DFT results

formula, space group, system, theory, remark, result
1T-PdSe2, P-3m1, "Ni substituting for Pd, 1 in 9", rVV10, -, density of states within about 0.4 eV of the Fermi energy 0.444 states/eV per atom
Ta6C5N, Amm2, -, GGA-PBEsol, -, density of states within about 0.4 eV of the Fermi energy 0.471 states/eV per atom; ΔH_mix relative to TaN (P-62m) and TaC (P-62m) -20.47 meV per atom
Ca3HfPd4, P4/mmm, "Zr dopant on a Hf site (ZrHf), substituted fraction x = 1/4", BEEF-vdW, doubtful, density of states within about 0.4 eV of the Fermi energy 0.521 states/eV per atom
ordered InP0.5Sb0.5, P3m1, "Ge dopant on a P site (GeP), substituted fraction x = 1/9", vdW-DF3-opt1, -, density of states within about 0.4 eV of the Fermi energy 0.148 states/eV per atom
RuRh2NiAl4, Amm2, "neutral Ni on the Rh site (NiRh) (site 1 of 2), 32-atom simulation cell", LDA, -, density of states within about 0.4 eV of the Fermi energy 0.364 states/eV per atom
Ti7NbMo2Ni2, I4mm, -, r²SCAN, -, density of states within about 0.4 eV of the Fermi energy 1.243 states/eV per atom; ΔH_mix relative to Ti4MoNi (P4/mmm) and Nb4MoNi (P4/mmm) 6.054 meV per atom
Pd14InSb, P4/mmm, "neutral In on the Pd site (InPd) (site 4 of 5), 32-atom simulation cell", HSE06, -, density of states within about 0.4 eV of the Fermi energy 0.571 states/eV per atom
MoPd5, Cmmm, -, GGA-PBEsol, -, density of states within about 0.4 eV of the Fermi energy 0.941 states/eV per atom
Ag15In4Bi, P4/mmm, -, GGA-PBEsol, doubtful, density of states within about 0.4 eV of the Fermi energy 0.311 states/eV per atom
Nb2Mn3Pd, P63/mmc, "Ag dopant on a Pd site (AgPd), substituted fraction x = 1/6", TM, "doubtful: the average over energy may be far from the value at the Fermi level itself, and can even change the other way", density of states within about 0.4 eV of the Fermi energy 0.954 states/eV per atom
HfTaSeTe3, Pm, -, r2SCAN+rVV10, -, density of states within about 0.4 eV of the Fermi energy 0.433 states/eV per atom
Ba3LaFe2O9, P-3m1, "neutral Ba vacancy (9-fold site), 30-atom cell", r2SCAN+rVV10, -, density of states within about 0.4 eV of the Fermi energy 0.153 states/eV per atom; spin polarization P close to the Fermi level -17.56 %; cell spin magnetic moment 12.02 μ_B; max. atomic spin moment m_s 2.522 μ_B
CoGa4Al, I4/mcm, "Zn substituting for Al, 1 in 4", GGA-PBEsol, -, density of states within about 0.4 eV of the Fermi energy 0.429 states/eV per atom
Au3InBi2, C2/m, -, GGA-PBEsol, doubtful, density of states within about 0.4 eV of the Fermi energy 0.323 states/eV per atom
Ni2Au2In, C2/c, "Ag dopant on an Au site (AgAu) (next to 2 Au, 2 In and 6 Ni), substituted fraction x = 1/12", HSE06, -, density of states within about 0.4 eV of the Fermi energy 0.374 states/eV per atom
CsAgCl3, I4/mmm, "neutral Cl vacancy (VCl) (5-fold site), 40-atom simulation cell", HSE06, -, density of states within about 0.4 eV of the Fermi energy 0.197 states/eV per atom
Ba2Au3Zn4Ge, P-4m2, -, HISS, -, density of states within about 0.4 eV of the Fermi energy 0.366 states/eV per atom
4H-BaRuO3, P63/mmc, "Bi dopant on a Ru site (BiRu), substituted fraction x = 1/8", HSE06, -, density of states within about 0.4 eV of the Fermi energy 0.349 states/eV per atom
Mg4IrNiIn2, P-6m2, "Cd dopant on a Mg site (CdMg) (next to 3 In, 3 Ir, 4 Mg and 1 Ni), substituted fraction x = 1/16", HSEsol, -, density of states within about 0.4 eV of the Fermi energy 0.374 states/eV per atom
ZrTi3Mn2, P4/mmm, -, optB88-vdW, -, density of states within about 0.4 eV of the Fermi energy 1.189 states/eV per atom
Sr2Cu2Zn, C2/m, -, HSE06, -, density of states within about 0.4 eV of the Fermi energy 0.457 states/eV per atom
LaRhIn, P31m, -, mTASK, -, density of states within about 0.4 eV of the Fermi energy 0.632 states/eV per atom
LaZn2In, Pmma, -, BEEF-vdW, -, density of states within about 0.4 eV of the Fermi energy 0.506 states/eV per atom
Co3Pd2Ni3, P3m1, "Fe dopant on a Ni site (FeNi) (site 2 of 3), Fe doping level: 16.7%", r²SCAN, -, density of states within about 0.4 eV of the Fermi energy 0.977 states/eV per atom; spin polarization P close to the Fermi level -69.83 %; cell spin magnetic moment 19.15 μ_B; max. atomic spin moment m_s 3.006 μ_B
Rh2CoAl4, P4/mmm, "neutral Ar interstitial, 28-atom cell", r2SCAN+rVV10, -, density of states within about 0.4 eV of the Fermi energy 0.344 states/eV per atom
Pt8Ga, I4/mmm, -, HSE12, -, density of states within about 0.4 eV of the Fermi energy 0.654 states/eV per atom
Zr5AgIn3, P63/mcm, "neutral In on the Ag site (InAg), 36-atom simulation cell", LDA, -, density of states within about 0.4 eV of the Fermi energy 0.944 states/eV per atom
BaSn2Ge2, I4/mmm, "neutral C at an interstitial site (C_{i}), 25-atom simulation cell", HSE12, doubtful, density of states within about 0.4 eV of the Fermi energy 0.298 states/eV per atom
Nb2V3Al, R-3m, "neutral Nb on the Al site (Nb_{Al}), 24-atom simulation cell", GGA-PBEsol, -, density of states within about 0.4 eV of the Fermi energy 1.028 states/eV per atom
Mg3Pt2PdGa3, P31m, -, HSE12s, -, density of states within about 0.4 eV of the Fermi energy 0.276 states/eV per atom
Ca3Cu2Mn2As4, P-3m1, "Bi dopant on an As site (BiAs) (3-fold site), substituted fraction x = 1/12", LDA, -, density of states within about 0.4 eV of the Fermi energy 0.270 states/eV per atom; cell spin magnetic moment 0.028 μ_B; max. atomic spin moment m_s 4.206 μ_B
Mn3NiSn8, P422, -, BEEF-vdW, not the ground state, density of states within about 0.4 eV of the Fermi energy 0.702 states/eV per atom; spin polarization P close to the Fermi level -30.06 %; max. atomic spin moment m_s 3.346 μ_B